{"formula": "quartz (SiO₂)", "sg": "P3₂21, No. 154", "case": "defect pair of a C dopant on a Si site and a C dopant on an O site, charge 0, C1 symmetry, local vibrational mode: the 3rd highest of 3, in a phonon gap", "xc": "HSE06 at r2SCAN's lattice", "remark": "its lab check passed, but had no case like this", "ω_harm [cm⁻¹]": 948}